First-principles data

At the r2SCAN-D4//ωB97X-D3(BJ) level, the gas-phase dissociative electron attachment e⁻ + SnH2(iPr) → SnH(iPr)⁻ + H (remark: not checked against measurements) shows a thermochemical reaction threshold ΔE(0 K) of 0.93 eV.

At the B2GP-PLYP-D3(BJ)//ωB97X-D3(BJ) level, the gas-phase dissociative electron attachment e⁻ + Si(NsBu2) → Si⁻ + NsBu2 (remark: not checked against measurements) shows a thermochemical reaction threshold ΔE(0 K) of 2.55 eV.

At the r2SCAN-D4//ωB97X-D3(BJ) level, the gas-phase dissociative electron attachment e⁻ + MoCl5(NH2) → MoCl4(NH2) + Cl⁻ (remark: not checked against measurements) shows a thermochemical reaction threshold ΔE(0 K) of -2.14 eV.

According to CCSD(T)//ωB97X-D3(BJ), dissociative ionization of gaseous As(O)H into AsO + H⁺ + 2 e⁻ by electron impact (remark: not checked against measurements) has a thermochemical reaction threshold ΔE(0 K) of 16.10 eV.